- wet-etch step in which aqueous OH⁻ cleaves Si(OH)F2-F at the Si-F bond, 3 additional explicit water molecules, 1 M etchant, associative mechanism: ωB97M-V/C-PCM//B3LYP-D4 (remark: this method missed its lab check) Gibbs energy barrier at 25 °C (largest rise from the reactants or any minimum reached first) 47.8 kJ/mol, log10 of the Eyring rate per bond in s⁻¹ (25 °C, 1 mol/L of etchant) 4.4
- HF-mediated Si–N bond cleavage in the Si(NH2)3-NHSi(NH2)3 cluster model of SiN_x in water, 3 additional explicit water molecules, 1 M etchant, associative mechanism: ωB97M-V/C-PCM//B3LYP-D4 (remark: this method missed its lab check; probably overstates the barrier, as another protonated group would leave first; ωB97M-V's Si-N barriers are far below those from measured etch rates) Gibbs energy barrier at 25 °C (largest rise from the reactants or any minimum reached first) 59.4 kJ/mol, log10 of the Eyring rate per bond in s⁻¹ (25 °C, 1 mol/L of etchant) 2.4
- In–As bond cleavage in In(OH)2(H2O)-AsH2 (InAs cluster model) by acetic acid in aqueous solution, extra explicit waters: 3, etchant: 1 M, path: new group binds to the metal first: r2SCAN-D4/SMD//B3LYP-D4 (remark: this method missed its lab check; the metal has fewer neighbors than in many solids, so may react far more easily than its film; the metal may hold too few waters; ωB97M-V's barriers on metals are below measured ones) Gibbs energy barrier at 25 °C (largest rise from the reactants or any minimum reached first, even off the path) 86.8 kJ/mol, log10 of the Eyring rate per bond in s⁻¹ (25 °C, 1 mol/L of etchant) -2.4
- aqueous SiF3-OSi(NH2)3 + HF reaction (Si–O cleavage, silicon oxynitride cluster model), 3 additional explicit water molecules, 1 M etchant, associative mechanism: PBE0-D3(BJ)/SMD//B3LYP-D4 (remark: this method missed its lab check) Gibbs energy barrier at 25 °C (largest rise from the reactants or any minimum reached first, even off the path) 42.3 kJ/mol, log10 of the Eyring rate per bond in s⁻¹ (25 °C, 1 mol/L of etchant) 5.4
- reaction in which HOCl oxidises the Ge–Ge bond of the germanium model fragment GeH2(GeH3)-GeH3 in an aqueous medium, oxidation in a single elementary step, 1 molar etchant, 3 more waters included explicitly: ωB97M-V/SMD//B3LYP-D4 (remark: this method missed its lab check; B3LYP-D4 and ωB97M-V disagree, so the saddle may be misplaced; ωB97M-V's barriers for Ge and SiGe are far above those from measured etch rates) Gibbs energy barrier at 25 °C (largest rise from the reactants or any minimum reached first) 145.7 kJ/mol, log10 of the Eyring rate per bond in s⁻¹ (25 °C, 1 mol/L of etchant) -12.7, log10 of the second-order Eyring rate constant per bond in L mol⁻¹ s⁻¹ (25 °C, dilute limit) -12.7
- cleavage of the Si–O bond in Si(OSiH3)2(CH3)-OSiH3, a molecular model of low-k organosilicate glass, by aqueous HF + H3O⁺, 3 more waters included explicitly, 1 mol dm⁻³ etchant with its components already associated, proceeds directly with no adduct: ωB97M-V/C-PCM//B3LYP-D4 (remark: this method missed its lab check) Gibbs energy barrier at 25 °C (largest rise from the reactants or any minimum reached first) 94.8 kJ/mol, log10 of the Eyring rate per bond in s⁻¹ (25 °C, 1 mol/L of preassociated etchant) -3.8
- Ga-O bond cleavage by H3PO4 in aqueous solution in Ga(OH)2(H2O)-OZn(OH)(H2O)2 (a cluster model for In, Ga, Zn or Sn oxides such as IGZO or ITO), extra explicit waters: 3, etchant: 1 M, path: new group binds to the metal first: r2SCAN-D4/SMD//B3LYP-D4 (remark: this method missed its lab check; the metal has fewer neighbors than in many solids, so may react far more easily than its film; the metal may hold too few waters; ωB97M-V's barriers on metals are below measured ones; forms with a further bridge, which can be much lower, were left out) Gibbs energy barrier at 25 °C (largest rise from the reactants or any minimum reached first) 41.9 kJ/mol, log10 of the Eyring rate per bond in s⁻¹ (25 °C, 1 mol/L of etchant) 5.5
- aqueous cleavage of the Si-O bond of SiF2-O in the ring SiF2O(SiH2O)3 (a cluster model of SiO2) by OH⁻, 3 additional explicit water molecules, 1 M etchant, associative mechanism: PBE0-D3(BJ)/SMD//B3LYP-D4 (remark: this method missed its lab check) Gibbs energy barrier at 25 °C (largest rise from the reactants or any minimum reached first) 56.8 kJ/mol, log10 of the Eyring rate per bond in s⁻¹ (25 °C, 1 mol/L of etchant) 2.8
- the aqueous cleavage of the Ge-H bond of Ge(GeH3)2(SiH3)-H (a cluster model of SiGe) by OH⁻, 3 further explicit waters, etchant at 1 mol/L, direct path with no adduct: LC-ωPBE-D3(BJ)/SMD//B3LYP-D4 (remark: this method missed its lab check; ωB97M-V's barriers for Ge and SiGe are far above those from measured etch rates) Gibbs energy barrier at 25 °C (largest rise from the reactants or any minimum reached first) 132.0 kJ/mol, log10 of the Eyring rate per bond in s⁻¹ (25 °C, 1 mol/L of etchant) -10.3
- Ti-O bond-breaking reaction in wet etching of Ti silicate by aqueous H3PO4 (cluster model Ti(OH)3-OSi(OH)3), extra explicit waters: 3, etchant: 1 M, path: new group binds to the metal first: LC-ωPBE-D3(BJ)/SMD//B3LYP-D4 (remark: this method missed its lab check; the metal has fewer neighbors than in many solids, so may react far more easily than its film; the metal may hold too few waters; ωB97M-V's barriers on metals are below measured ones; forms with a further bridge, which can be much lower, were left out) Gibbs energy barrier at 25 °C (largest rise from the reactants or any minimum reached first, even off the path) 45.8 kJ/mol, log10 of the Eyring rate per bond in s⁻¹ (25 °C, 1 mol/L of etchant) 4.8
- aqueous cleavage of the Si-O bond of SiF3-OSi(OH)3 (a cluster model of SiO2) by water (helped by NH4⁺), 3 additional explicit water molecules, 1 M etchant, associative mechanism: r2SCAN-D4/SMD//B3LYP-D4 (remark: this method missed its lab check) Gibbs energy barrier at 25 °C (largest rise from the reactants or any minimum reached first) 34.2 kJ/mol, log10 of the Eyring rate per bond in s⁻¹ (25 °C, 1 mol/L of etchant) 6.8
- the aqueous cleavage of the Si-O bond of Si(OH)2F-OH by HF, 3 further explicit waters, etchant at 1 mol/L, an alternative to the lowest path found, associative path: DLPNO-CCSD(T)/CBS//B3LYP-D4 plus ωB97M-V/SMD solvation (remark: this method missed its lab check) Gibbs energy barrier at 25 °C (largest rise from the reactants or any minimum reached first) 52.9 kJ/mol
- the aqueous cleavage of the Si-H bond of SiH2(GeH3)-H (a cluster model of SiGe) by water, 3 further explicit waters, in pure water, direct path with no adduct: DLPNO-CCSD(T)/CBS//B3LYP-D4 plus ωB97M-V/SMD solvation (remark: this method missed its lab check) Gibbs energy barrier at 25 °C (largest rise from the reactants or any minimum reached first) 145.2 kJ/mol, log10 of the Eyring rate per bond in s⁻¹ (25 °C, in pure water) -12.6
- the aqueous cleavage of the Si-O bond of Si(OSiH3)F2-OSiH3 (a cluster model of SiO2) by NH3, 3 further explicit waters, etchant at 1 mol/L, associative path: LC-ωPBE-D3(BJ)/SMD//B3LYP-D4 (remark: this method missed its lab check) Gibbs energy barrier at 25 °C (largest rise from the reactants or any minimum reached first, even off the path) 64.8 kJ/mol, log10 of the Eyring rate per bond in s⁻¹ (25 °C, 1 mol/L of etchant) 1.4
- aqueous cleavage of the Si-Si bond of SiF-Si under the dimer of a nine-atom cage cut from Si(100) and capped with H (a cluster model of silicon) by HF, with 3 extra explicit water molecules and 1 M etchant, via an associative route other than the lowest route identified: ωB97M-V/SMD//B3LYP-D4 (remark: this method missed its lab check; the vibrations don't confirm a saddle) Gibbs energy barrier at 25 °C (largest rise from the reactants or any minimum reached first) 85.7 kJ/mol
- oxidation of the Si–Si bond in the silicon cluster model SiH(SiH3)2-SiH3 by HO2⁻ in aqueous solution, extra explicit H2O: 3, etchant: 1 mol/L, reaction type: multistep oxidation: DLPNO-CCSD(T)/CBS//B3LYP-D4 plus ωB97M-V/SMD solvation (remark: this method missed its lab check) Gibbs energy barrier at 25 °C (largest rise from the reactants or any minimum reached first) 36.1 kJ/mol, log10 of the Eyring rate per bond in s⁻¹ (25 °C, 1 mol/L of etchant) 6.5
- aqueous cleavage of the B-O bond of B(OH)2-OSi(OH)3 (a cluster model of borosilicate glass) by HF with H3PO4, with 3 extra waters treated explicitly, 1 mol L⁻¹ preassembled etchant, via an associative path other than the lowest path identified: ωB97M-V/SMD//B3LYP-D4 (remark: this method missed its lab check) Gibbs energy barrier at 25 °C (largest rise from the reactants or any minimum reached first) 61.7 kJ/mol
- Ga-O bond-breaking reaction in wet etching of Ga silicate (cluster model [Ga(OH)3-OSi(OH)3]⁻) by aqueous H3PO4, extra explicit waters: 3, etchant: 1 M, path: new group binds to the metal first: PBE0-D3(BJ)/SMD//B3LYP-D4 (remark: this method missed its lab check; the metal has fewer neighbors than in many solids, so may react far more easily than its film; the metal may hold too few waters; ωB97M-V's barriers on metals are below measured ones; forms with a further bridge, which can be much lower, were left out) Gibbs energy barrier at 25 °C (largest rise from the reactants or any minimum reached first) 33.2 kJ/mol, log10 of the Eyring rate per bond in s⁻¹ (25 °C, 1 mol/L of etchant) 7.0
- peracetic acid (PAA) oxidation of the Si–Si bond of the Si model cluster SiH2F–SiH3 in aqueous solution, extra explicit H2O: 3, etchant: 1 mol/L, reaction type: multistep oxidation: ωB97M-V/SMD//B3LYP-D4 (remark: this method missed its lab check) Gibbs energy barrier at 25 °C (largest rise from the reactants or any minimum reached first) 76.2 kJ/mol, log10 of the Eyring rate per bond in s⁻¹ (25 °C, 1 mol/L of etchant) -0.6, log10 of the second-order Eyring rate constant per bond in L mol⁻¹ s⁻¹ (25 °C, dilute limit) -0.6
- cleavage of the Si–N bond by HF in water for the Si(NH2)3-NHCH3 cluster model of SiCN, 3 additional explicit water molecules, 1 M etchant, associative mechanism: ωB97M-V/SMD//B3LYP-D4 (remark: this method missed its lab check; ωB97M-V's Si-N barriers are far below those from measured etch rates) Gibbs energy barrier at 25 °C (largest rise from the reactants or any minimum reached first) 22.8 kJ/mol, log10 of the Eyring rate per bond in s⁻¹ (25 °C, 1 mol/L of etchant) 8.8
- wet-etch step in which aqueous H2O2 breaks the Al-O bond of the Al2O3 cluster model Al(OH)2(H2O)-OAl(OH)2(H2O) while keeping its own O-O bond, extra explicit waters: 3, etchant: 1 M, path: new group binds to the metal first: ωB97M-V/SMD//B3LYP-D4 (remark: this method missed its lab check; the metal has fewer neighbors than in many solids, so may react far more easily than its film; the metal may hold too few waters; ωB97M-V's barriers on metals are below measured ones; forms with a further bridge, which can be much lower, were left out) Gibbs energy barrier at 25 °C (largest rise from the reactants or any minimum reached first) 55.9 kJ/mol, log10 of the Eyring rate per bond in s⁻¹ (25 °C, 1 mol/L of etchant) 3.0
- the aqueous oxidation of the Si-H bond of SiHF2-H by peracetic acid, 3 further explicit waters, etchant at 1 mol/L, multistep oxidation: ωB97M-V/SMD//B3LYP-D4 (remark: this method missed its lab check) Gibbs energy barrier at 25 °C (largest rise from the reactants or any minimum reached first) 79.0 kJ/mol, log10 of the Eyring rate per bond in s⁻¹ (25 °C, 1 mol/L of etchant) -1.0, log10 of the second-order Eyring rate constant per bond in L mol⁻¹ s⁻¹ (25 °C, dilute limit) -1.0
- cleavage of the Ge–O bond by H3PO4 in water for the Ge(OH)2F-OSiH3 cluster model of oxidized SiGe, 3 additional explicit water molecules, 1 M etchant, associative mechanism: PBE0-D3(BJ)/SMD//B3LYP-D4 (remark: this method missed its lab check) Gibbs energy barrier at 25 °C (largest rise from the reactants or any minimum reached first) 45.9 kJ/mol, log10 of the Eyring rate per bond in s⁻¹ (25 °C, 1 mol/L of etchant) 4.8
- reaction in which H2O2 in water oxidizes the silicon–germanium bond of the SiGe model cluster SiHF2-GeH3, extra explicit H2O: 3, etchant: 1 mol/L, reaction type: multistep oxidation: PBE0-D3(BJ)/SMD//B3LYP-D4 (remark: this method missed its lab check; ωB97M-V's barriers for Ge and SiGe are far above those from measured etch rates) Gibbs energy barrier at 25 °C (largest rise from the reactants or any minimum reached first) 47.5 kJ/mol, log10 of the Eyring rate per bond in s⁻¹ (25 °C, 1 mol/L of etchant) 4.5
- aqueous cleavage of the Si-Si bond of SiH3-SiH3 (a cluster model of silicon) by water (helped by NH3), 3 additional explicit water molecules, 1 M etchant, associative mechanism: r2SCAN-D4/SMD//B3LYP-D4 (remark: this method missed its lab check) Gibbs energy barrier at 25 °C (largest rise from the reactants or any minimum reached first) 83.0 kJ/mol, log10 of the Eyring rate per bond in s⁻¹ (25 °C, 1 mol/L of etchant) -1.7
- aqueous Si(OSiH3)2(OH)-NHSiH3 + HF reaction (Si–N cleavage, silicon oxynitride cluster model), 3 additional explicit water molecules, 1 M etchant, associative mechanism: PBE0-D3(BJ)/SMD//B3LYP-D4 (remark: this method missed its lab check; ωB97M-V's Si-N barriers are far below those from measured etch rates) Gibbs energy barrier at 25 °C (largest rise from the reactants or any minimum reached first) 56.9 kJ/mol, log10 of the Eyring rate per bond in s⁻¹ (25 °C, 1 mol/L of etchant) 2.8
- attack by the O atom of aqueous NH2OH on SiO2 (modeled by the SiF3-OSi(OH)3 cluster) with rupture of the Si–O bond, with 3 extra explicit water molecules and 1 M etchant, via an associative route other than the lowest route identified: PBE0-D3(BJ)/SMD//B3LYP-D4 (remark: this method missed its lab check) Gibbs energy barrier at 25 °C (largest rise from the reactants or any minimum reached first) 58.9 kJ/mol
- the aqueous oxidation of the Si-Ge bond of Si(GeH3)2F-GeH3 (a cluster model of SiGe) by H2O2, 3 further explicit waters, etchant at 1 mol/L, multistep oxidation: ωB97M-V/C-PCM//B3LYP-D4 (remark: this method missed its lab check; ωB97M-V's barriers for Ge and SiGe are far above those from measured etch rates) Gibbs energy barrier at 25 °C (largest rise from the reactants or any minimum reached first) 84.5 kJ/mol, log10 of the Eyring rate per bond in s⁻¹ (25 °C, 1 mol/L of etchant) -2.0
- aqueous reaction Si(NHSiH3)2F-NHSiH3 + HF2⁻ (Si–N scission, SiN_x cluster model), 3 additional explicit water molecules, 1 M etchant, associative mechanism: PBE0-D3(BJ)/SMD//B3LYP-D4 (remark: this method missed its lab check; ωB97M-V's Si-N barriers are far below those from measured etch rates) Gibbs energy barrier at 25 °C (largest rise from the reactants or any minimum reached first) 45.7 kJ/mol, log10 of the Eyring rate per bond in s⁻¹ (25 °C, 1 mol/L of etchant) 4.8
- cleavage of the Si–O bond by HCl in water for the Si(OH)2F-OSiH3 cluster model of SiO2, 3 more waters included explicitly, 1 mol dm⁻³ etchant with its components already associated, proceeds directly with no adduct: ωB97M-V/SMD//B3LYP-D4 (remark: this method missed its lab check) Gibbs energy barrier at 25 °C (largest rise from the reactants or any minimum reached first) 84.8 kJ/mol, log10 of the Eyring rate per bond in s⁻¹ (25 °C, 1 mol/L of preassociated etchant) -2.1
- F⁻-mediated splitting of SiH2(OH)-SnH3 (SiGeSn model cluster) at its Si–Sn bond under aqueous conditions, with 3 extra water molecules treated explicitly, 1 mol L⁻¹ etchant, direct pathway involving no adduct: ωB97M-V/SMD//B3LYP-D4 (remark: this method missed its lab check; a lower path may exist) Gibbs energy barrier at 25 °C (largest rise from the reactants or any minimum reached first) 48.6 kJ/mol, log10 of the Eyring rate per bond in s⁻¹ (25 °C, 1 mol/L of etchant) 4.3, log10 of the second-order Eyring rate constant per bond in L mol⁻¹ s⁻¹ (25 °C, dilute limit) 4.3
- acid hydrolysis of the B–F bond in [B(OH)3–F]⁻ by H3O⁺ in aqueous solution, 3 additional explicit water molecules, 1 M etchant, dissociative pathway: ωB97M-V/SMD//B3LYP-D4 (remark: this method missed its lab check) Gibbs energy barrier at 25 °C (largest rise from the reactants or any minimum reached first) 40.6 kJ/mol, log10 of the Eyring rate per bond in s⁻¹ (25 °C, 1 mol/L of etchant) 5.7, log10 of the second-order Eyring rate constant per bond in L mol⁻¹ s⁻¹ (25 °C, dilute limit) 8.0